Q: What does r2SCAN ΔSCF on r2SCAN+rVV10 geometries give for a surface Mo atom (bonded to O and 10 Mo, and to F of the adsorbate; 1.1 Å below the adsorbate-free surface's top heavy atom; one of 2 alike) beside intact adsorbed WF6 on Mo(110) surface with a 1/2 ML (2×1) oxygen overlayer in threefold sites (coverage 0.89 per nm²) (remark: its lab check passed, but had no case like this)?
A: The Mo 3d5/2 BE (vs. EF, one-point calibration to experiment) is 228.11 eV, the binding energy offset of the molybdenum 3d5/2 photoemission peak from the substrate's own peak is 0.22 eV, the initial-state contribution to the Mo 3d5/2 core-level shift relative to the substrate peak is 0.38 eV and the Mo 3d5/2 final-state shift vs. the substrate line is -0.16 eV.